Calculated properties

Q: What does ωB97M-V//ωB97X-D3(BJ) give for the gas-phase dissociative ionization e⁻ + SiH(OH)2 → Si(OH)2⁺ + H + 2 e⁻ (remark: not checked against measurements)?
A: The thermochemical threshold energy at 0 K is 10.67 eV.

Q: What does ωB97M-V//ωB97X-D3(BJ) give for electron-impact ion-pair formation from gas-phase BBr3(CO) giving BBr2(CO)⁺ and Br⁻ (remark: not checked against measurements)?
A: The thermochemical threshold energy at 0 K is 7.28 eV.

Task: estimate the ωB97M-V//ωB97X-D3(BJ) result for the gas-phase dissociative electron attachment e⁻ + GeHEt → GeH + C2H5⁻ (remark: not checked against measurements).
Answer: thermochemical threshold energy at 0 K 2.76 eV

Q: What does ωB97M-V//ωB97X-D3(BJ) give for the gas-phase electron-impact dissociative ionization TaF5 + e⁻ → F⁺ + TaF4 + 2e⁻ (remark: not checked against measurements)?
A: The thermochemical threshold energy at 0 K is 23.40 eV.

Q: What does r²SCAN-D4//ωB97X-D3(BJ) give for the process e⁻ + SnCl4(PH3) → SnCl4⁻ + PH3 (DEA, gas phase) (remark: not checked against measurements)?
A: The thermochemical threshold energy at 0 K is -2.45 eV.

Q: What does B2GP-PLYP-D3(BJ)//ωB97X-D3(BJ) give for the ZrCl(NH2)2 + Cl⁻ channel of DEA to gaseous ZrCl2(NH2)2 (remark: not checked against measurements)?
A: The thermochemical threshold energy at 0 K is 1.62 eV.

Q: What does r²SCAN-D4//ωB97X-D3(BJ) give for electron-impact ion-pair formation from gas-phase PI2 giving PI⁺ and I⁻ (remark: not checked against measurements)?
A: The thermochemical threshold energy at 0 K is 7.79 eV.

Task: estimate the ωB97M-V//ωB97X-D3(BJ) result for the gas-phase dissociative electron attachment e⁻ + InMe(SH) → In(SH) + CH3⁻ (remark: not checked against measurements).
Answer: thermochemical threshold energy at 0 K 0.80 eV

Task: estimate the ωB97M-V//ωB97X-D3(BJ) result for the dissociative (e,2e) ionization of gas-phase CH3CF2 to CH3⁺ and neutral CF2 (parent molecule: 1,1-difluoroethyl radical) (remark: not checked against measurements).
Answer: thermochemical threshold energy at 0 K 12.22 eV

Task: estimate the CCSD(T)//ωB97X-D3(BJ) result for the gas-phase dissociative electron attachment e⁻ + CF3CHFCHF2 → CHF2CFCF3 + H⁻ (parent molecule: 1,1,1,2,3,3-hexafluoropropane) (remark: not checked against measurements).
Answer: thermochemical threshold energy at 0 K 3.64 eV

Q: What does r²SCAN-D4//ωB97X-D3(BJ) give for the gas-phase dissociative ionization e⁻ + GeH2Me2 → GeH2Me⁺ + CH3 + 2 e⁻ (remark: not checked against measurements)?
A: The thermochemical threshold energy at 0 K is 10.54 eV.

Task: estimate the ωB97M-V//ωB97X-D3(BJ) result for electron-impact ion-pair formation from gas-phase ZrBr4 giving ZrBr3⁺ and Br⁻ (remark: not checked against measurements).
Answer: thermochemical threshold energy at 0 K 8.58 eV

Task: estimate the r²SCAN-D4//ωB97X-D3(BJ) result for the gas-phase dissociative electron attachment e⁻ + ZnEt(iBu) → Zn(iBu)⁻ + C2H5 (remark: not checked against measurements).
Answer: thermochemical threshold energy at 0 K 1.90 eV

Q: What does r²SCAN-D4//ωB97X-D3(BJ) give for the gas-phase dissociative electron attachment e⁻ + In(CF3)3 → In(CF3)2 + CF3⁻ (remark: not checked against measurements)?
A: The thermochemical threshold energy at 0 K is 0.67 eV.

Q: What does B2GP-PLYP-D3(BJ)//ωB97X-D3(BJ) give for the gas-phase ion-pair formation e⁻ + SnMe2(OMe)2 → SnMe(OMe)2⁺ + CH3⁻ + e⁻ (remark: not checked against measurements)?
A: The thermochemical threshold energy at 0 K is 9.81 eV.

Task: estimate the B2GP-PLYP-D3(BJ)//ωB97X-D3(BJ) result for the gas-phase dissociative ionization e⁻ + AlMe2(tBu) → AlMe(tBu) + CH3⁺ + 2 e⁻ (remark: not checked against measurements).
Answer: thermochemical threshold energy at 0 K 13.20 eV

Q: What does ωB97M-V//ωB97X-D3(BJ) give for the gas-phase electron-impact dissociative ionization CH2FCN + e⁻ → H⁺ + CHFCN + 2e⁻ (parent molecule: fluoroacetonitrile)?
A: The thermochemical threshold energy at 0 K is 17.33 eV.

Task: estimate the CCSD(T)//ωB97X-D3(BJ) result for the gas-phase dissociative electron attachment e⁻ + cyclohexene → C6H9 (SMILES [CH]1C=CCCC1) + H⁻ (remark: not checked against measurements).
Answer: thermochemical threshold energy at 0 K 2.85 eV

Task: estimate the r²SCAN-D4//ωB97X-D3(BJ) result for the gas-phase dissociative electron attachment e⁻ + SeCl(NEtMe) → SeCl⁻ + NEtMe (remark: not checked against measurements).
Answer: thermochemical threshold energy at 0 K -0.16 eV

Q: What does CCSD(T)//ωB97X-D3(BJ) give for the gas-phase ion-pair formation e⁻ + Sn(tBu) → Sn⁻ + tBu⁺ + e⁻ (remark: not checked against measurements)?
A: The thermochemical threshold energy at 0 K is 7.40 eV.

Q: What does PBE0-D3(BJ)//ωB97X-D3(BJ) give for the PbCl3⁺ + Cl + 2e⁻ channel in electron ionization of gaseous PbCl4 (remark: not checked against measurements)?
A: The thermochemical threshold energy at 0 K is 11.76 eV.

Q: What does PBE0-D3(BJ)//ωB97X-D3(BJ) give for the gas-phase dissociative ionization e⁻ + GeH2I → GeHI⁺ + H + 2 e⁻ (remark: not checked against measurements)?
A: The thermochemical threshold energy at 0 K is 10.77 eV.

Q: What does r²SCAN-D4//ωB97X-D3(BJ) give for electron-impact ion-pair formation of Zn⁺ and I⁻ from gas-phase ZnI (remark: not checked against measurements)?
A: The thermochemical threshold energy at 0 K is 7.72 eV.

Task: estimate the ωB97M-V//ωB97X-D3(BJ) result for gas-phase formation of the bare Mo⁺ ion via e⁻ + Mo(NH3) → Mo⁺ + NH3 + 2e⁻ (remark: not checked against measurements; a ground state's spin is unsure).
Answer: thermochemical threshold energy at 0 K 7.12 eV